DFT results

Mo2Ag3Co3 in Amm2 (-3% uniaxial strain along [010]) was studied in PET-OMat-S (machine-learned potential), where its energy relative to the unstrained cell equals 6.016 meV/atom and its uniaxial stress, positive in tension equals -4.680 GPa. Sn3Si2 in R-3m ((0001) plane strained biaxially by +2%, remaining dimensions unchanged) was studied in GFN1-xTB (tight binding), where its energy relative to the unstrained cell equals 9.886 meV/atom and its mean in-plane stress, positive in tension equals 2.684 GPa. In6P3AsSb2 in P3m1 (+2% [0001] uniaxial strain, lateral dimensions fixed) was studied in OFR2, where its energy relative to the unstrained cell equals 4.134 meV/atom and its uniaxial stress, positive in tension equals 1.934 GPa. Pt3Co3MoTi in P-4m2 ((001) plane strained biaxially by -2.25%, remaining dimensions unchanged) was studied in EAM (force field), where its energy relative to the unstrained cell equals 20.42 meV/atom and its mean in-plane stress, positive in tension equals -10.91 GPa. Within EAM (force field), Pd8Ni3Pt in P1 (+0.8% uniaxial strain along [100]) is found to have an energy relative to the unstrained cell of 0.338 meV/atom and a uniaxial stress, positive in tension of 0.967 GPa. Within r²SCAN+D3(BJ), C16H10ZnN4O2 in P-1 (+2.4% uniaxial strain along [100], other dimensions held) is found to have an energy relative to the unstrained cell of 0.349 meV/atom and a uniaxial stress, positive in tension of 0.364 GPa. Hg2SnZn3S6 in P1 (uniaxially strained by -1.2% along [100]) was studied in DFT (r2SCAN), where its energy relative to the unstrained cell equals 0.512 meV/atom and its uniaxial stress, positive in tension equals -0.561 GPa. Within MACE-MPA-0 (machine-learned potential), Pt4Sr2Si3 in I-4m2 ((100) plane strained biaxially by -3%, remaining dimensions unchanged) is found to have an energy relative to the unstrained cell of 29.96 meV/atom and a mean in-plane stress, positive in tension of -8.778 GPa. Within DFT (PBEsol), N-niobium pentoxide ((100) in-plane biaxial strain of -1.5%) is found to have an energy relative to the unstrained cell of 4.943 meV/atom and a mean in-plane stress, positive in tension of -3.742 GPa. AlAg7 in Fmmm (under +4.5% shear between [010] and [100]) was studied in EAM (force field), where its energy relative to the unstrained cell equals 4.843 meV/atom and its shear stress equals 2.033 GPa. Within MS0, zinc-blende HgSe in F-43m (+3.6% shear strain between [110] and [001]) is found to have an energy relative to the unstrained cell of 2.743 meV/atom and a shear stress of 0.843 GPa. Within SevenNet-l3i5 (machine-learned potential), tetragonal lanthanum vanadate (uniaxially strained by +1% along [100]) is found to have an energy relative to the unstrained cell of 0.661 meV/atom and a uniaxial stress, positive in tension of 1.332 GPa. Co2Fe3 in P-3m1 ((0001) plane strained biaxially by -4.5%, remaining dimensions unchanged) was studied in MEAM (force field), where its energy relative to the unstrained cell equals 77.77 meV/atom and its mean in-plane stress, positive in tension equals -23.85 GPa. Zn2PdCu3Ca in Fmm2 ((001) in-plane biaxial strain of -1.6%) was studied in DFT (PBEsol), where its energy relative to the unstrained cell equals 4.744 meV/atom and its mean in-plane stress, positive in tension equals -3.221 GPa. Fe6MnGe6 in P6/mmm (uniaxially strained by +2% along [11-20]) was studied in SevenNet-l3i5 (machine-learned potential), where its energy relative to the unstrained cell equals 2.503 meV/atom and its uniaxial stress, positive in tension equals 2.921 GPa. Cu2GeSSe2 in Cmc21 (under +2.25% shear between [100] and [010]) was studied in DFT (r2SCAN), where its energy relative to the unstrained cell equals 1.010 meV/atom and its shear stress equals 0.704 GPa. Within PET-OMAD-S (machine-learned potential), GaSb (gallium antimonide) in Pa-3 ((111) in-plane biaxial strain of -0.8%) is found to have an energy relative to the unstrained cell of 0.935 meV/atom and a mean in-plane stress, positive in tension of -0.719 GPa. Within DFT (PBEsol), Al7InN2P6 in Pmm2 (uniaxially strained by +1.2% along [010]) is found to have an energy relative to the unstrained cell of 1.034 meV/atom and a uniaxial stress, positive in tension of 1.552 GPa. Mg2BaP2O8 in P-3 ((0001) in-plane biaxial strain of -1%) was studied in DFT (PBEsol), where its energy relative to the unstrained cell equals 1.244 meV/atom and its mean in-plane stress, positive in tension equals -1.118 GPa. Mg2Cd3S3Se2 in Imm2 (+1% uniaxial strain along [001]) was studied in MACE-MPA-0 (machine-learned potential), where its energy relative to the unstrained cell equals 0.195 meV/atom and its uniaxial stress, positive in tension equals 0.237 GPa. In2Al2BP5 in Cm (-2.4% biaxial strain in the (010) plane) was studied in PET-MAD-S 1.6 (machine-learned potential), where its energy relative to the unstrained cell equals 13.69 meV/atom and its mean in-plane stress, positive in tension equals -4.579 GPa. Within DFT (PBEsol), stannite-type ZnCu2SiTe4 (uniaxially strained by -3% along [110]) is found to have an energy relative to the unstrained cell of 5.691 meV/atom and a uniaxial stress, positive in tension of -2.153 GPa. Within PET-OMAD-S (machine-learned potential), delafossite CuYO2 in R-3m ((10-10) in-plane biaxial strain of -2.4%) is found to have an energy relative to the unstrained cell of 14.85 meV/atom and a mean in-plane stress, positive in tension of -6.615 GPa. L10 titanium aluminide (under +4.5% shear between [110] and [001]) was studied in EAM (force field), where its energy relative to the unstrained cell equals 9.788 meV/atom and its shear stress equals 4.165 GPa. double perovskite tricalcium tungstate (uniaxially strained by +1.2% along [100]) was studied in CHGNet 0.3.0 (machine-learned potential), where its energy relative to the unstrained cell equals 0.694 meV/atom and its uniaxial stress, positive in tension equals 1.418 GPa. AlGa3In2As6 in C222 ((001) plane strained biaxially by +3%, remaining dimensions unchanged) was studied in PET-MAD-S 1.6 (machine-learned potential), where its energy relative to the unstrained cell equals 17.58 meV/atom and its mean in-plane stress, positive in tension equals 3.600 GPa. BaNb2O6 in Pmma (+2.4% biaxial strain in the (001) plane, other dimensions held) was studied in PET-OMat-S (machine-learned potential), where its energy relative to the unstrained cell equals 16.72 meV/atom and its mean in-plane stress, positive in tension equals 7.086 GPa. Within DFT (PBEsol), SnSi4Ge4C in Cm ((100) plane strained biaxially by +2.25%, remaining dimensions unchanged) is found to have an energy relative to the unstrained cell of 11.85 meV/atom and a mean in-plane stress, positive in tension of 4.086 GPa. Within DFT (PBEsol), CaSr3Se4 in Pm-3m (under +1.12% shear between [110] and [001]) is found to have an energy relative to the unstrained cell of 0.243 meV/atom and a shear stress of 0.250 GPa. Within DFT (r2SCAN), Ti2Ba3O7 in Imm2 ((010) in-plane biaxial strain of -1%) is found to have an energy relative to the unstrained cell of 2.242 meV/atom and a mean in-plane stress, positive in tension of -2.151 GPa. Within DFT (r2SCAN), Sn4Si9C in Cm (uniaxially strained by +1.6% along [001]) is found to have an energy relative to the unstrained cell of 2.639 meV/atom and a uniaxial stress, positive in tension of 2.462 GPa. Within PET-MAD-S 1.6 (machine-learned potential), SrLi2K2P2 in R-3m ((0001) in-plane biaxial strain of -2%) is found to have an energy relative to the unstrained cell of 4.595 meV/atom and a mean in-plane stress, positive in tension of -1.179 GPa.